Computed values

* Al2SbP [P3m1]: PBEsol mass per unit volume 3.489 g cm⁻³, average distance from each atom to its closest neighbor 2.452 Å, length of lattice vector a 4.095 Å, c 6.773 Å, average Sb-site bond length (4 nearest neighbors) 2.609 Å
* rhombohedral Al$_{4}$C$_{3}$, +1% biaxial strain in (0001), no Poisson relaxation: PBEsol ε(0) 18